Calculated properties

| Crystal | Space group | System | Method | Remark | Result |
|---|---|---|---|---|---|
| MgCdZnMoO6 | R3 | - | r2SCAN | doubtful | electron band mass 1.59 mₑ |
| SnHfSiGeO7 | P1 | -3.6% uniaxial deformation along [001], cell otherwise fixed | PBEsol | without LO-TO splitting | highest phonon wavenumber at q = 0 (without LO–TO splitting) 935 cm-1 |